Within PBEsol ΔSCF on r2SCAN+rVV10 geometries, a C atom (bonded to O and Co, and to Ni of the surface) of intact adsorbed CoCp(CO)2 on bare NiSi(010), in the setting Pnma, whose b is the shortest axis (coverage 0.89 per nm²) (remark: not checked against measurements; the thin slab distorts; the surface is metastable, as it has a lower form; partly dissociated, with a bond stretched by over 18%; a bond of the surface opens) is found to have a core-level C 1s binding-energy shift (relative to C bonded to O and Co in gaseous CoCp(CO)2, after adding the adsorbate-free surface's work function) of -2.19 eV.

Within DFT-r2SCAN, an In atom (bonded to 5 O; 2.94 Å from the defect) at an O vacancy holding one H (charge +1; as H on metal; the missing O was bonded to 2 In and 2 Zn; nearest metals Zn at 1.9 Å, In at 2.1 Å, In at 2.9 Å, Zn at 3.1 Å and Ga at 3.1 Å) in a-InGaZnO (In:Ga:Zn = 3:1:2) (remark: such values missed their lab check, which had only other elements; a learned potential made the glass) is found to have a quadrupole coupling C_Q of ¹¹⁵In of 253 MHz and a field-gradient asymmetry η of 0.27.